Computed values

According to hybrid DFT (HSE06), Bi5Co5V4 [I-4] has a theoretical direct band gap of 1.576 eV. At the hybrid DFT (HSE06) level, SnHgCu2STe3 [Cm] (ε_[010] = +3%, uniaxial) (remark: doubtful) shows a theoretical direct band gap of 0.365 eV.